DFT results

- the reaction CHCCHC* → 2 CHC* on Ru(10-11): RPBE//rev-vdW-DF2 (remark: not checked against measurements) reaction energy (each species adsorbed separately) -0.22 eV
- the reaction SiH3OH* → SiH2OH* + H* on Mo(110): RPBE//rev-vdW-DF2 (remark: not checked against measurements) reaction energy (each species adsorbed separately) -0.35 eV